First-principles data

Formula & Symmetry & Theory & Remark & Highest zone-center phonon [cm-1] \\
\hline
ZnCo$_{3}$Fe$_{8}$O$_{16}$ & P$\bar{4}$m2 & r2SCAN+U & without LO-TO splitting & 661 \\
chalcopyrite silver aluminum sulfide & - & r2SCAN+rVV10 & without LO-TO splitting & 448 \\
CaAl$_{2}$O$_{4}$ (monocalcium aluminate) & P2$_{1}$ & r2SCANh & without LO-TO splitting & 906 \\
ordered CdSiAs$_{1.5}$P$_{0.5}$ & C2 & r2SCAN & without LO-TO splitting & 452 \\
WO3 & P21/c & r2SCANh & without LO-TO splitting & 1095 \\
Ga$_{2}$Se$_{5}$ & C2/m & r2SCAN+D4 & without LO-TO splitting & 311 \\
Be2Ge2AsP3 & C2 & r2SCANh & without LO-TO splitting & 598 \\
K$_{2}$HgGeSe$_{4}$ & I$\bar{4}$2m & HSEsol & without LO-TO splitting & 283 \\
Sr$_{2}$B$_{2}$O$_{5}$ (strontium pyroborate) & P2$_{1}$/c & r2SCANh & without LO-TO splitting & 1396 \\
BeHgSi2P4 & I-4 & r2SCANh & without LO-TO splitting & 531 \\
Si$_{2}$ON$_{2}$ (disilicon dinitride oxide) & Cmc2$_{1}$ & r2SCAN+rVV10 & without LO-TO splitting & 1081 \\
MgHgSe2 & I-42d & HSEsol & without LO-TO splitting & 293 \\